Simulation summary

We ran r2SCAN on Ni2Pt6Ga (No. 136) and found that its product of resistivity and electron mean free path along the least favourable axis is 12.1 ×10⁻¹⁶ Ω m² and its spin polarization P of the electric current is -2 %. When Ba2Au5Zn5 (No. 38) is calculated with r2SCAN, the product of resistivity and electron mean free path along the least favourable axis is 27.5 ×10⁻¹⁶ Ω m².